First-principles data

An Al atom (bonded to 5 O at 1.93 to 2.13 Å and 1 C at 1.94 Å; bonded to the added C; 4.0 Å into the amorphous Al2O3 from the electrode's outer plane) at C on O's site (2.1 Å into the amorphous Al2O3 from the electrode's outer plane) in a stack of metal-insulator-metal stack (amorphous Al2O3, TaN(001) electrodes, O excess of 4.8 atoms/nm²) was studied in DFT-r2SCAN (remark: one small model of the interface; the stack has a lower, rebuilt form), where its ground-state net Bader charge on the aluminum atom equals 2.56 e and its electron gain Δn at the core-hole site (bands within ~1 eV of EF) equals 0.00.

Al on Rh's site in RhSi (space group Pnma) was studied in DFT-r2SCAN, where its Al Bader charge equals 2.09 e, its μ(Al) equals 0 μ_B, its defect relaxation volume equals 3.3 Å3, its closest Al-Si contact equals 2.50 Å and its closest Al-Rh contact equals 2.71 Å.

The aluminum–antimony complex (Al_Ge–Sb_Ge) in argutite (GeO2) (charge 0, atom: Al with 6 O at 1.85 to 1.92 Å, part of the defect) was studied in DFT-r2SCAN, where its net Bader charge on Al in the ground state equals 2.54 e.

Within DFT-r2SCAN, aluminum on the titanium site in SiTi (space group No. 62) is found to have an Al Bader charge of 1.91 e, a μ(Al) of 0 μ_B, a defect relaxation volume of 0.9 Å3, a closest Al-Si contact of 2.49 Å and a closest Al-Ti contact of 3.07 Å.

An Al atom (in C4H10AlO; bonded to O and C, and to 2 O of the surface) of the adsorbed product of the step O-AlEt2* + H2O2 → O-AlEt(OEt)* + H2O (earlier: AlEt3 monomer binds at O-H and loses Et as C2H6) on hydroxyl-covered (0001) face of alpha-Al2O3 bearing 15.3 bridged OH groups per square nanometre (surface coverage 0.73 nm⁻²) was studied in r²SCAN on r²SCAN+rVV10 geometries (remark: the product may have lower forms), where its net Bader charge of the aluminum atom in the ground state equals 2.42 e, its QTAIM charge of Al in the presence of the core hole, including the hole's charge equals 2.72 e and its Bader electrons gained by the adsorbate upon core-hole creation (overestimates the charge transfer) equals 0.27.

An Al atom (bonded to 3 N, and to O of the surface) of intact adsorbed Al(NMe2)3 on (2×2)-O_fcc/Ir(111) at θ_O = 0.25 (surface coverage 0.98 nm⁻²) was studied in r²SCAN on r²SCAN+rVV10 geometries, where its net Bader charge of the aluminum atom in the ground state equals 2.43 e, its QTAIM charge of Al in the presence of the core hole, including the hole's charge equals 2.81 e and its Bader electrons gained by the adsorbate upon core-hole creation (overestimates the charge transfer) equals 0.72.

The aluminum–titanium complex (Al_Si–Ti_Hf) in hafnon (HfO4Si) (charge -1, atom: Al with 4 O at 1.72 to 1.75 Å, part of the defect) was studied in DFT-r2SCAN, where its net Bader charge on Al in the ground state equals 2.46 e.

An Al atom (bonded to 3 O at 1.82 to 1.86 Å and 3 Mo at 2.78 to 3.00 Å; 2.3 Å into the amorphous Al2O3 from the electrode's outer plane) in a stack of Al2O3 (amorphous) between the (110) faces of two molybdenum electrodes was studied in DFT-r2SCAN (remark: one small model of the interface; the stack has a lower, rebuilt form), where its ground-state net Bader charge on the aluminum atom equals 1.89 e and its electron gain Δn at the core-hole site (bands within ~1 eV of EF) equals 0.06.

Within r²SCAN on r²SCAN+rVV10 geometries, a surface Al atom (bonded to 9 Al, and to N of the adsorbate; 0.1 Å above the adsorbate-free surface's top heavy atom; one of 2 alike) beside the adsorbed product of the step NH3 → NH2* + H* (NH3 dissociates at a bond to H) on adsorbate-free Al(111) (surface coverage 0.91 nm⁻²) (remark: the product may have lower forms) is found to have a net Bader charge of the aluminum atom in the ground state of 0.62 e and a QTAIM charge of Al in the presence of the core hole, including the hole's charge of -0.61 e.

Within DFT-r2SCAN, the boron–scandium complex (B_Al–Sc_Al) in wurtzite AlN (space group No. 186) (in the q = 0 charge state) is found to have a QTAIM charge of a single Al atom 3.4 Å away from the defect centre of 2.39 e, a QTAIM charge of a single N atom 3.5 Å away from the defect centre of -2.26 e, an average Bader charge of 3 Al atoms 4.0 Å from the defect center of 2.40 e and a QTAIM charge of a single Al atom 5.2 Å away from the defect centre of 2.40 e.

Aluminum in an interstitial position in Si2Zr (space group No. 63) was studied in DFT-r2SCAN, where its Al Bader charge equals 2.00 e, its μ(Al) equals 0 μ_B, its defect relaxation volume equals 18.7 Å3, its closest Al-Si contact equals 2.35 Å and its closest Al-Zr contact equals 2.89 Å.

Within DFT-r2SCAN, the silicon–vacancy complex (Si_Al–V_As) in zinc-blende AlAs (space group No. 216) (charge 0, atom: Al with 3 As at 2.47 to 2.52 Å, 2.1 Å from the defect) (remark: the vacancy's electrons may be shared out unevenly) is found to have a net Bader charge on Al in the ground state of 1.46 e and a Δq_Bader(Al) relative to the pristine bulk of -0.53 e.

Within DFT-r2SCAN, NbAl3 (space group I4/mmm) (D022 structure) is found to have a Bader charge of Al on the site with 8 Al and 4 Nb neighbors of 0.14 e.